Computed values

InTlCuAgS4 [I-4] by LDA => bulk modulus K 71 GPa
GaVO4 (gallium vanadate) [Cmcm] by r2SCAN => bulk modulus K 112 GPa